Computed values

## Br₄MnZn (No. 10), freestanding sheet, 1 layer
LDA (VWN) results
magnetic moment: 0.83 μB per atom

## CoPd(001) slab (No. 12), 8.7 Å film
BLYP results
magnetic moment: 1.11 μB per atom

## B₄Fe₃Os (No. 6)
DFT (PBE) results
magnetic moment: 0.55 μB per atom

## NbO₈Ta₂Ti(010) slab (No. 44), 6.9 Å film
DFT (r2SCAN) results
remark: doubtful
magnetic moment: 0.07 μB per atom

## CoCuPt₂(110) slab (No. 47), 6.5 Å film
revPBE results
magnetic moment: 0.67 μB per atom

## CoGe₂IrMn₂ (No. 187)
DFT (PBEsol) results
magnetic moment: 0.98 μB per atom

## CoFeMn₂ (No. 216)
DFT (PBEsol) results
magnetic moment: 1.70 μB per atom

## Mn₃Sn(0001) slab (No. 194), 4.3 Å film
DFT (PBE) results
magnetic moment: 2.46 μB per atom